Computed values

BiTeCl (space group P6$_{3}$mc), freestanding sheet, 3 layers by HSE06@PBE (remark: doubtful) -> E$_{vac}$ − E$_{CBM}$ 3.86 eV